Simulation summary

Formula & Space group & System & Functional & Remark & Result \\
\hline
sapphire (Al$_{2}$O$_{3}$) & - & Mn$_{\mathrm{i}}$ center & DD-RSH-CAM & a lower state may be missing; less sure for a partly filled d or f shell; the host's gap may be too wide; this method missed its lab check & (+3/+4) charge transition level above the VBM 2.03 eV; (+3/+4) charge transition level below the CBM 7.95 eV; (+2/+3) charge transition level above the VBM 2.97 eV; (+2/+3) charge transition level below the CBM 7.01 eV; (+1/+2) charge transition level above the VBM 7.03 eV; (+1/+2) charge transition level below the CBM 2.95 eV \\
Nb & Im$\bar{3}$m, no. 229 & vacancy-mediated jump of one Si solute atom into an adjacent vacant Nb site, jump vector (0.5, 0.5, 0.5) in fractional coordinates, jump length 2.86 Å & PBEsol + a wind-force scattering model & the same calculation in r2SCAN missed its lab check; its sign is often wrong in transition metals & K (= Z*$_{w}$·ρ, j ∥ jump direction, negative along the electron flow) 70 uOhm cm \\
[In(C$_{2}$H$_{4}$NO$_{2}$)(H$_{2}$O)$_{4}$]²⁺(aq) & - & octahedral, singlet, ligand bound by 1 amine N and 1 carboxyl O; ligand, in any protonation state: glycinate & ωB97M-V/SMD//B3LYP-D4 with 12 explicit outer waters & - & total charge on the outer waters from IAO population analysis 0.68 e \\
gas-phase reaction AsF3 + H2O → AsF2(OH) + HF & - & - & ωB97M(2)//PBE0-D3(BJ) & not checked against measurements; the barrier from the reactants' complex may be much higher & enthalpy of activation, ΔH‡, at T = 298 K for a single step, with separated reactants as the zero of enthalpy 77.3 kJ mol⁻¹ \\
gas-phase dissociative electron attachment e⁻ + AsH2Me → AsHMe⁻ + H & - & - & B2GP-PLYP-D3(BJ)//ωB97X-D3(BJ) & not checked against measurements & thermochemical threshold at 0 K 2.17 eV \\
gaseous ZnMe(iBu) & - & name: isobutyl(methyl)zinc & B2GP-PLYP-D3(BJ)//ωB97X-D3(BJ) & not checked against measurements & IP_ad 8.29 eV \\
short-circuited thin-film capacitor of (001)-oriented P4mm PbTiO$_{3}$ contacted by the RuO$_{2}$ planes of two SrRuO$_{3}$(001) electrodes & - & 13 cation planes thick, ending in PbO, cubic perovskite SrRuO3 strained to fit the film, abrupt single-domain model, planes counted from the interface that the polarization points away from & r2SCAN+rVV10 & not checked against measurements & mean net Bader charge on the cations of cation layer 13 1.44 e \\
perovskite-phase CaTiO$_{3}$ with La occupying 2 of the Ca sites and Sc occupying 2 of the Ti sites in 8 formula units & - & one stress-free quasi-random supercell, space group: P1, pseudocubic axes: a ≤ b ≤ c, single domain, temperature: 0 K, strain: fixed & LDA & the same calculation in r2SCAN+rVV10 missed its lab check; the perovskite cell's tilts and polarity may come from its cation order; functionals disagree on how polar it is; the cell is polar, so this may be a frozen ferroelectric's response; r2SCAN+rVV10 overestimates undoped CaTiO3's permittivity & large-signal ε$_{r}$ (E ∥ a, ±1 MV/cm) 151; induced dipole moment per unit volume along a at 1 MV/cm (stiffer bias polarity) 12.45 μC/cm2; energy storage density (ESD) at 1 MV/cm in the stiffer of the ±a directions 4.31 J/cm³; induced polarization P$_{ind}$ (1 MV/cm, E ∥ a, softer sense) 14.04 μC/cm2; capacitive energy density at an a-axis electric field of 1 MV/cm with the softer polarity 4.39 J/cm³ \\